Ca2PtNiN (space group No. 123), neutral Ca-site vacancy (VCa), 30 atoms/cell by r2SCAN => largest displacement magnitude among host-lattice atoms 0.255 Å